reaction Ir(C2H4)2(Cp)* → Ir(C2H4)2* + (Cp)* on Ir(111) precovered with 5.6 NH per nm², surface cell area 1.61 nm² / harmonic transition-state theory on optB88-vdW//rev-vdW-DF2 (remark: the same calculation in rev-vdW-DF2 missed its lab check on clean surfaces' barriers; counts from the reactant's rearranged layer; the search may have missed a lower arrangement of the layer; a lower path, on which other bonds change too, may exist; the saddle is mainly another motion than the bond's breaking; may be too fast, as any rise to the separated fragments isn't counted) / log10 γ (reaction probability per gas-phase collision with the surface, no blocking by the layer, 300 °C) -11.3
bond cleavage in CH3CH2I* yielding CH3CHI* and H* on the (110) facet of Mo after preadsorption of 2.3 C5H4Et per nm², surface cell area 1.75 nm² / harmonic transition-state theory on r2SCAN+rVV10//rev-vdW-DF2 (remark: the same calculation in rev-vdW-DF2 missed its lab check on clean surfaces' barriers; any barrier to entering the layer is left out; may be too fast, as any rise to the separated fragments isn't counted; a reactant or product has no intact minimum; further bonds break past the saddle) / log10 γ (reaction probability per gas-phase collision with the surface, no blocking by the layer, 300 °C) -4.3
dissociation of adsorbed IrCl(CO)3 into adsorbed Ir(CO)3 and adsorbed Cl on the Si-terminated (011) surface of IrSi (b < a < c setting) precovered with 10.2 H per nm², surface cell area 1.57 nm² / harmonic transition-state theory on optB88-vdW//rev-vdW-DF2 (remark: the same calculation in rev-vdW-DF2 missed its lab check on clean surfaces' barriers; the layer rearranges into a higher form than its reference, and a lower one may exist; any barrier to entering the layer is left out; may be too fast, as any rise to the separated fragments isn't counted) / log10 γ (reaction probability per gas-phase collision with the surface, no blocking by the layer, 300 °C) 0.0
reaction Ru(dmpd)2* → Ru(CH3C(CH2)CHC(CH2)CH2)(dmpd)* + H* on Ru(10-15) precovered with 11.8 H per nm², 1.69 nm² cell, dmpd: 2,4-dimethylpentadienyl / harmonic transition-state theory on RPBE//rev-vdW-DF2 (remark: may be too fast, as any rise to the separated fragments isn't counted) / log10 γ (reaction probability per gas-phase collision with the surface, no blocking by the layer, 300 °C) -22.8
reaction Rh(EtCp)(cod)* → Rh(cod)* + (EtCp)* on Rh(211) precovered with 7.9 O per nm², 1.78 nm² cell, cod: 1,5-cyclooctadiene / harmonic transition-state theory on r2SCAN+rVV10//rev-vdW-DF2 (remark: the same calculation in rev-vdW-DF2 missed its lab check on clean surfaces' barriers; any barrier to entering the layer is left out; the slab's lower magnetic state isn't used; may be too fast, as any rise to the separated fragments isn't counted) / log10 γ (reaction probability per gas-phase collision with the surface, no blocking by the layer, 300 °C) 0.0
surface reaction Si3H8* → SiH3SiH2* + SiH3* over Si-terminated tetragonal MoSi2(112) pre-covered by 9.7 adsorbed CO per square nanometre, surface cell area 1.24 nm² / harmonic transition-state theory on RPBE//rev-vdW-DF2 (remark: the layer has a lower arrangement that the search missed; the surface itself rearranges; counts from the reactant's rearranged layer; may include a further rebuilding of the surface; only an estimate, as no saddle converged) / log10 γ (reaction probability per gas-phase collision with the surface, no blocking by the layer, 300 °C) -33.1
hydrogen transfer to the surface (SiH3CH3* → SiH2CH3* + H*) on Si-terminated C54-TiSi2(111) with an initial Ti adatom density of 17.6 nm⁻², surface cell area 1.36 nm² / harmonic transition-state theory on RPBE//rev-vdW-DF2 (remark: the program warned about an electronic state) / log10 of the reactive sticking coefficient at 300 °C 0.0
dissociation of adsorbed SiH3Cl into SiH2Cl* and H* on Si-terminated CoSi2(111) bearing 3.4 acetylacetonate per nm², 1.49 nm² cell, acac: acetylacetonate / harmonic transition-state theory on RPBE//rev-vdW-DF2 (remark: the layer has a lower arrangement that the search missed; a lower path, on which other bonds change too, may exist; a lower path may have been missed; DFT didn't follow the whole path) / log10 γ (reaction probability per gas-phase collision with the surface, no blocking by the layer, 300 °C) -22.2